DFT results

Bi1 K1 S1 Se1 (space group R3m), (112̄0) facet, 10.4 Å film by HSE12s => electron affinity χ 2.95 eV
O6 Pt1 Sr1 Te1 (space group P312), (112̄0) facet, 5.2 Å film by HSE06 => electron affinity χ 5.58 eV
Sb2 Te3, atomically thin sheet by r2SCAN => electron affinity χ 4.26 eV
Be1 Br3 Tl1 (space group C2/m), (001) facet, 21.7 Å film by LDA => electron affinity χ 3.20 eV
Al2 In2 N3 P1 (space group P3m1), (112̄0) facet, 6.8 Å film by r2SCAN => electron affinity χ 4.00 eV
Cl6 Mg2 Mn1, atomically thin sheet by HISS => electron affinity χ 2.51 eV
RbO4I (space group I41/a), (001) surface, 6.5 Å film by MVS => electron affinity χ 4.05 eV
S4 Sn1 Zr1 (space group P2₁/m), atomically thin sheet, 1 layer by HISS => electron affinity χ 5.11 eV
Cl6 Cs1 I1 (space group R3̄m), (112̄0) facet, 10.0 Å film by mBEEF => electron affinity χ 5.12 eV
Al2 Ga1 P2 Sb1 (space group I4̄m2), (100) facet, 10.0 Å film by r²SCAN+SOC => electron affinity χ 4.38 eV
orthorhombic BiF₃, (100) facet, 13.0 Å film by r²SCAN+D4 => electron affinity χ 2.68 eV
Mo1 S2 Te2 W1, neutral W vacancy in a sheet, 36-atom cell by r2SCAN (remark: doubtful) => electron affinity χ 4.33 eV
LiAuS2 (space group C2/m), (100) surface, 6.7 Å film by SCAN => electron affinity χ 5.17 eV
HgIn2PbCl4 (space group C2/m), (010) surface, 10.8 Å film by sX-LDA => electron affinity χ 3.44 eV
Ca1 Pb4 S5 (space group Immm), (100) facet, 8.3 Å film by HSE06 => electron affinity χ 2.59 eV
Cu2 La1 O4 Y1 (space group P3̄m1), (112̄0) facet, 3.7 Å film by HSE06 => electron affinity χ 1.54 eV
K1 Rb1 Se5 (space group Cm), (010) facet, 16.8 Å film by HLE16 (remark: doubtful: the cells may differ in a second way, such as a distortion that only some of them made, so their differences needn't come from the stated change) => electron affinity χ 4.39 eV
CsHIF7 (space group P-1), (100) surface, 10.2 Å film by PBEsol => electron affinity χ 3.12 eV
Cd1 Mg1 S1 Se1 (space group P3m1), (112̄0) facet, 6.3 Å film by PBEsol => electron affinity χ 3.74 eV
Ga3 In2 P2 Sb3 (space group Cm), (010) facet, 8.5 Å film by HSE06 => electron affinity χ 3.73 eV
Ga4 S1 Se1 Te2, neutral Ga vacancy (site 5 of 8) in a sheet, 32-atom cell by PBEsol+D3 (remark: doubtful) => electron affinity χ 5.21 eV
Ca2AsI (space group R-3m), (11-20) surface, 6.5 Å film by HISS+SOC => electron affinity χ 2.61 eV
ordered ZrS₁.₇₅Se₀.₂₅ (space group Cm), atomically thin sheet, 2 layers by r2SCAN => electron affinity χ 5.30 eV
S1 Se1 Sn1 (space group P6₃mc), atomically thin sheet, 1 layer by LDA (remark: doubtful) => electron affinity χ 5.67 eV